| Compound | Space group | Theory | Atomic volume [Å³ per atom] |
|---|---|---|---|
| ZrCrB4 | Pbam | DFT (r2SCAN) | 9.1 |